Ca2YScTe4 (space group P2/m)
functional: r²SCAN+rVV10
remark: metallic, and in good metals electrons carry most of the heat
B/G ratio: 1.65
longitudinal sound velocity: 4.33 km/s
transverse wave speed cT: 2.51 km/s
Debye sound velocity vD: 2.78 km/s
T_Debye: 269 K
κ_min: 0.55 W/m·K